Computed values

compound  case  method  remark  theoretical mean energy of the Sb s level in the gap (above the valence band edge) [eV]  theoretical bottom of the Sb s level in the gap (above the valence band edge) [eV]  theoretical top of the Sb s level in the gap (above the valence band edge) [eV]  filling of the Sb s level in the gap [%]  share on Sb of the Sb s level in the gap [%]
α-Ga2O3:Sb (R-3c) with 1.56% of Ga replaced by Sb (6.5 × 10^20 cm^-3)  periodically doped with neutral impurities, r2SCAN cell parameters from before doping, excluding SOC  LAK on r2SCAN geometries  not checked against measurements  2.69  2.61  2.70  100  36
R3m InGaZnO4 with Sb substituted for 6.25% of the Ga atoms (7.7×10²⁰ cm⁻³)  Ga–Zn layer-segregated crystal, periodically repeated neutral dopant, fixed undoped r2SCAN cell, 3m-symmetric site, no spin–orbit coupling  TASK on r2SCAN geometries  not checked against measurements; another form is close in energy, and other methods may prefer it  1.91  1.71  1.96  100  32